DFT results

orthorhombic La2GeTe4 (Pbam, No. 55) was studied in r²SCAN+rVV10, where its atomic volume equals 33.4 Å³/atom. triclinic Be5Zn7Si6O24 (P1, No. 1) was studied in DFT-HSE06, where its calculated band gap equals 5.65 eV. Within DFT-r2SCAN, orthorhombic PtBa2SiO6 (Pnma, No. 62) is found to have a D_calc of 6.50 g/cm3, a signed distance to the hull of all other phases (positive above) of 45 meV atom⁻¹ and an E_coh per atom of 5.59 eV/atom. tetragonal AgPdFe2 (P4/mmm, No. 123) was studied in DFT-r2SCAN, where its atomic volume equals 14.1 Å³/atom. Within r²SCAN+rVV10, ZrAu2AsP (P3m1) is found to have an atomic volume of 19.1 Å³/atom. cubic CoTh4C3 (Pm-3m, No. 221) was studied in DFT-r2SCAN, where its D_calc equals 10.87 g/cm3, its E_coh per atom equals 6.67 eV/atom and its DOS at the Fermi level equals 0.509 per eV per atom. cubic TiFeTe (F-43m, No. 216) was studied in DFT-r2SCAN, where its formation enthalpy equals -0.41 eV/atom. rhombohedral TiScCN (R3m, No. 160) was studied in DFT-r2SCAN, where its D_calc equals 4.57 g/cm3, its signed distance to the hull of all other phases (positive above) equals 140 meV atom⁻¹, its E_coh per atom equals 6.72 eV/atom and its DOS at the Fermi level equals 0.09 per eV per atom. Within r²SCAN+rVV10, MgGaAt5 (C2/m) is found to have an atomic volume of 38.5 Å³/atom. Within DFT-r2SCAN, Ni4BeSi7 (P-43m) is found to have a formation enthalpy of -0.39 eV/atom. Within DFT-r2SCAN, cubic CrTi7C8 (Fm-3m, No. 225) is found to have a formation enthalpy of -0.83 eV/atom. monoclinic RhHfO5B (P21/c, No. 14) was studied in DFT-r2SCAN, where its formation enthalpy equals -2.39 eV/atom. Within PBEsol+DMFT at 600 K with a fixed double counting, tetragonal Ga4Co2Mn (P4/mmm, No. 123) is found to have a share of the density of states projected onto magnetic ions at the poorer gap edge in dynamical mean-field theory (0 if there is no gap or a wide band sets it) of 0.00 %. orthorhombic MnBe4O5 (Cmc21, No. 36) was studied in r²SCAN+U, where its shear modulus equals 121 GPa and its modulus of elasticity equals 302 GPa. orthorhombic BiSn2Nb (Pbcm, No. 57) was studied in r²SCAN+rVV10, where its atomic volume equals 24.7 Å³/atom. Within DFT-r2SCAN, rhombohedral AlSc2N3 (R3m, No. 160) is found to have a formation enthalpy of -1.81 eV/atom. Within DFT-r2SCAN, orthorhombic YBaGe2 (Pmmn, No. 59) is found to have a D_calc of 4.75 g/cm3, a signed distance to the hull of all other phases (positive above) of 212 meV atom⁻¹, an E_coh per atom of 4.12 eV/atom and a DOS at the Fermi level of 0.52 per eV per atom. Within DFT-r2SCAN, orthorhombic RuCa3 (Cmcm, No. 63) is found to have an atomic volume of 35.5 Å³/atom. Within r²SCAN+rVV10, triclinic Sn2Cu2O5 (P1, No. 1) is found to have a maximum on-site magnetic moment of 0.60 μ_B, a modulus of the electron spin polarization P(EF) of 0.00 % and an E(lowest non-FM order) − E(FM) of -32 meV per magnetic atom. Within DFT-r2SCAN, LaRhB (R3m) is found to have an atomic volume of 18.1 Å³/atom. B20 cobalt monosilicide (P213, No. 198) was studied in DFT-r2SCAN, where its negative of the reaction energy (−ΔEr) with solid S equals 0.78 eV per S atom and its first-step mass gain due to S uptake equals 110.5 %. hexagonal Ba3O4 (P63/mmc, No. 194) was studied in DFT-r2SCAN, where its formation enthalpy equals -2.39 eV/atom. Within DFT-r2SCAN, ZrTaN3 (Ibca) is found to have an atomic volume of 12.3 Å³/atom. NaTlRhMo2O3(PO4)3 (P1) was studied in r²SCAN+U, where its D_calc equals 4.70 g/cm3. Within DFT-r2SCAN, Be2Ni5Mn4Al2Ge5O24 (P1) (remark: the magnetic order is undecided) is found to have a magnetic moment per atom of 0.00 μB/atom. ZrAsF (P-3m1) was studied in r²SCAN+rVV10, where its D_calc equals 6.05 g/cm3, its signed distance to the hull of all other phases (positive above) equals 502 meV atom⁻¹, its E_coh per atom equals 5.21 eV/atom and its DOS at the Fermi level equals 0.32 per eV per atom. The (110) surface plane of cubic Sn13Fe4La3 (Pm-3n, No. 223) was studied in DFT-r2SCAN, where its surface formation energy equals 0.67 J m⁻². Within r²SCAN+rVV10, trigonal ordered CuTe0.2S0.8 (P-3m1, No. 164) is found to have a D_calc of 5.30 g/cm3, a signed distance to the hull of all other phases (positive above) of 38 meV atom⁻¹, an E_coh per atom of 3.76 eV/atom and a DOS at the Fermi level of 0.45 per eV per atom. cubic cesium sulfide (Fm-3m, No. 225) was studied in diffusion Monte Carlo on cohesion (with LDA's fixed nodes, against r²SCAN), where its diffusion Monte Carlo correction to the cohesive energy equals 0.07 eV/atom. triclinic MoSnBaO6 (P-1, No. 2) (non-spin-polarized) was studied in DFT-r2SCAN, where its atomic volume equals 14.9 Å³/atom. hexagonal BiTlLi2 (P63/mmc, No. 194) (start: HSE06) was studied in G0W0 from HSE06 with spin-orbit coupling, where its G₀W₀ margin of the topological class equals 0.42 eV, its signed inversion gap at the G0W0 level (negative when bands are inverted) equals -0.60 eV and its lasting inversion energy from one-shot GW equals -0.42 eV. Within DFT-r2SCAN, tetragonal VLiNa2O4 (I-4, No. 82) is found to have a formation enthalpy of -2.40 eV/atom.